DFT results

With anisotropic Eliashberg theory in r2SCAN, we obtain for Ca6Pd2Ag in P-31m a superconducting transition temperature from anisotropic Eliashberg theory in r2SCAN, including any correction for spin-orbit coupling of 0.0 K.